compound & space group & case & theory & remark & mean electron effective mass [m_e] \\
\hline
BaHSI & No. 186 & - & GGA-PBEsol & - & 0.72 \\
delafossite AgAlO$_2$ & No. 166 & +0.75% [11-20] uniaxial strain & WC & - & 0.48 \\
C$_9$H$_5$N & No. 2 & - & AK13 & doubtful & 4.55 \\
Si2CN4 & Aea2 & -0.5% uniaxial strain along [010] & GFN1-xTB (tight binding) & - & 1.62 \\
MgIn$_2$HfO$_6$ & No. 148 & - & HSE06 hybrid DFT & - & 0.35 \\
Rb$_2$LiAsF$_6$ & No. 225 & -3.6% [001] uniaxial strain & AM05 & doubtful & 1.46 \\
C$_{18}$H$_8$N$_4$O$_2$ & No. 12 & at 6 GPa & HSE06+D3 & doubtful & 1.46 \\
Mg$_2$PbZnS$_4$ & No. 156 & same cell size and shape as Mg$_2$HgZnS$_4$ & SCAN+rVV10 & - & 0.66 \\